* 4H-SiC, carbon-on-silicon antisite defect neighboring a carbon interstitial, 4H polytype, charge +1, Cs symmetry, atom: the other of the defect's two C, with 3 C as neighbours: r2SCAN single-atom (Einstein) wavenumber (stiffest axis, with all other atoms held) 1105 cm-1, single-atom (Einstein) wavenumber (middle axis, with all other atoms held) 897 cm-1, single-atom (Einstein) wavenumber (softest axis, with all other atoms held) 687 cm-1
* diamond cubic Si, carbon on a lattice site neighboring sulfur on a lattice site, charge +1, C3v symmetry, atom: the defect's S, with 3 Si as neighbours: r2SCAN single-atom (Einstein) wavenumber (stiffest axis, with all other atoms held) 285 cm-1, single-atom (Einstein) wavenumber (middle axis, with all other atoms held) 283 cm-1, single-atom (Einstein) wavenumber (softest axis, with all other atoms held) 210 cm-1